DFT results

Task: estimate the HSE12s result for tetragonal Ag2Mg2Ba (I4/mmm).
Answer: density of states N(E) averaged over approximately E_F ± 0.2 eV 0.498 states/eV per atom

Task: estimate the PBEsol result for Ti2Se3 (R-3c) (-0.5% biaxial strain in the (0001) plane).
Answer: density of states N(E) averaged over approximately E_F ± 0.2 eV 0.818 states/eV per atom, E_strained − E_unstrained 0.413 meV per atom and mean in-plane stress (negative in compression) -0.615 GPa

Q: What does M06-SX give for cubic RhPdYMg (F-43m) (remark: doubtful: the average over energy may be far from the value at the Fermi level itself, and can even change the other way)?
A: The density of states N(E) averaged over approximately E_F ± 0.2 eV is 0.317 states/eV per atom.

Q: What does PBEsol give for tetragonal CuZrHf (P4/mmm) (remark: doubtful: the average over energy may be far from the value at the Fermi level itself, and can even change the other way)?
A: The density of states N(E) averaged over approximately E_F ± 0.2 eV is 0.563 states/eV per atom.

Q: What does LDA give for rhombohedral Al5N3As2 (R3m)?
A: The density of states N(E) averaged over approximately E_F ± 0.2 eV is 0.263 states/eV per atom.

Q: What does rSCAN give for cubic Co3Cr (Pm-3m)?
A: The density of states N(E) averaged over approximately E_F ± 0.2 eV is 1.392 states/eV per atom and the average v_F is 2.154 10⁵ m/s.

Q: What does OFR2 give for Hf2TaTiN2 (Amm2) (on the lattice of Hf2ZrTiN2)?
A: The density of states N(E) averaged over approximately E_F ± 0.2 eV is 0.425 states/eV per atom.

Task: estimate the HSE12 result for cubic Cu3Ta (Pm-3m) (on the lattice of VCu3).
Answer: density of states N(E) averaged over approximately E_F ± 0.2 eV 0.732 states/eV per atom and average v_F 3.219 10⁵ m/s

Task: estimate the SOGGA11 result for hexagonal Al2CuIr (P-6m2).
Answer: density of states N(E) averaged over approximately E_F ± 0.2 eV 0.565 states/eV per atom, average v_F 4.735 10⁵ m/s, free-carrier plasma energy averaged over all directions 6.354 eV, intraband plasma frequency ω_p (E ∥ ab) 5.484 eV, c-axis Drude plasma frequency 7.808 eV and directionally averaged resistivity–mean free path product 8.323 10⁻¹⁶ Ω m²

Task: estimate the LDA result for tetragonal InSc2MgN (P4/mmm).
Answer: density of states N(E) averaged over approximately E_F ± 0.2 eV 0.236 states/eV per atom

Task: estimate the AM05 result for orthorhombic CuSbTe (Pmn2_1).
Answer: density of states N(E) averaged over approximately E_F ± 0.2 eV 0.381 states/eV per atom

Q: What does LAK give for tetragonal Ag2RuSc3 (P4/mmm) (+2% uniaxial strain along [001], other dimensions held)?
A: The density of states N(E) averaged over approximately E_F ± 0.2 eV is 0.660 states/eV per atom, the E_strained − E_unstrained is 2.462 meV per atom and the longitudinal stress in uniaxial tension (+) or compression (−) is 1.908 GPa.

Task: estimate the HISS result for tetragonal Cu2Hf3 (I4/mmm) (at 4 GPa).
Answer: density of states N(E) averaged over approximately E_F ± 0.2 eV 0.480 states/eV per atom

Task: estimate the HSE06+D3(BJ) result for tetragonal Nb2S (P4/nmm) (+1% uniaxial strain along [110]).
Answer: density of states N(E) averaged over approximately E_F ± 0.2 eV 0.454 states/eV per atom, E_strained − E_unstrained 1.870 meV per atom and longitudinal stress in uniaxial tension (+) or compression (−) 3.601 GPa

Q: What does HSE06 give for orthorhombic La2InGe3Al4 (Amm2)?
A: The density of states N(E) averaged over approximately E_F ± 0.2 eV is 0.377 states/eV per atom.

Q: What does r2SCAN+SOC give for trigonal Ga2InPSb2 (P3m1)?
A: The density of states N(E) averaged over approximately E_F ± 0.2 eV is 0.067 states/eV per atom.

Task: estimate the LDA result for orthorhombic GaVTa (Imma).
Answer: density of states N(E) averaged over approximately E_F ± 0.2 eV 0.749 states/eV per atom

Q: What does HSE06 give for tetragonal ScY2CuN (P4/mmm)?
A: The density of states N(E) averaged over approximately E_F ± 0.2 eV is 0.333 states/eV per atom.

Task: estimate the PBEsol result for Sr4La2AlInO2 (I4/mmm) (on the lattice of Ca4La2AlInO2).
Answer: density of states N(E) averaged over approximately E_F ± 0.2 eV 0.443 states/eV per atom

Q: What does HSEsol give for ErAu5 (F-43m)?
A: The density of states N(E) averaged over approximately E_F ± 0.2 eV is 0.484 states/eV per atom, the spin polarisation near the Fermi level is 0.09 % and the maximum atom-resolved spin moment is 3.041 Bohr magnetons.

Q: What does r2SCAN give for beta-manganese monoboride?
A: The density of states N(E) averaged over approximately E_F ± 0.2 eV is 0.215 states/eV per atom, the spin polarisation near the Fermi level is -20.17 % and the maximum atom-resolved spin moment is 2.226 Bohr magnetons.

Task: estimate the r2SCAN result for V2Cr3 (I4/mmm) (-0.5% biaxial strain in the (110) plane).
Answer: density of states N(E) averaged over approximately E_F ± 0.2 eV 0.639 states/eV per atom, E_strained − E_unstrained 0.612 meV per atom and mean in-plane stress (negative in compression) -1.652 GPa

Task: estimate the r2SCAN+D3(BJ) result for orthorhombic Sc4BSe3 (Cmmm).
Answer: density of states N(E) averaged over approximately E_F ± 0.2 eV 0.275 states/eV per atom

Task: estimate the r2SCAN-L result for orthorhombic IrNb5 (Cmmm).
Answer: density of states N(E) averaged over approximately E_F ± 0.2 eV 0.753 states/eV per atom

Q: What does r2SCAN give for orthorhombic PtTa3B4 (Pmmm)?
A: The density of states N(E) averaged over approximately E_F ± 0.2 eV is 0.371 states/eV per atom.

Q: What does optB88-vdW give for orthorhombic platinum silicide (Cmcm)?
A: The density of states N(E) averaged over approximately E_F ± 0.2 eV is 0.328 states/eV per atom and the average v_F is 5.258 10⁵ m/s.

Q: What does PBEsol give for trigonal InZn2Sb2 (P-3m1)?
A: The density of states N(E) averaged over approximately E_F ± 0.2 eV is 0.309 states/eV per atom, the C11 is 74.35 GPa, the C12 is 45.38 GPa, the C13 is 32.72 GPa, the C33 is 70.48 GPa and the C44 is -0.18 GPa.

Q: What does HSE12s give for A15 SnTa3 (-3.6% biaxial strain in the (001) plane)?
A: The density of states N(E) averaged over approximately E_F ± 0.2 eV is 0.742 states/eV per atom, the E_strained − E_unstrained is 64.66 meV per atom and the mean in-plane stress (negative in compression) is -15.79 GPa.

Q: What does r2SCAN give for orthorhombic VTi3Zr2O2 (Imm2) (-3.6% uniaxial strain along [010])?
A: The density of states N(E) averaged over approximately E_F ± 0.2 eV is 0.579 states/eV per atom, the E_strained − E_unstrained is 14.71 meV per atom and the longitudinal stress in uniaxial tension (+) or compression (−) is -9.047 GPa.

Q: What does r2SCAN give for hexagonal Zn3RhZr3Ge2 (P-62m)?
A: The density of states N(E) averaged over approximately E_F ± 0.2 eV is 0.290 states/eV per atom.

Task: estimate the HSE06 result for Ca3Zn (Pm-3m) (on the lattice of Ca3Mg).
Answer: density of states N(E) averaged over approximately E_F ± 0.2 eV 0.817 states/eV per atom

Task: estimate the HSEsol+SOC result for orthorhombic CuAuBa2 (Amm2) (on the lattice of Ca2AuCu).
Answer: density of states N(E) averaged over approximately E_F ± 0.2 eV 0.656 states/eV per atom and average v_F 4.284 10⁵ m/s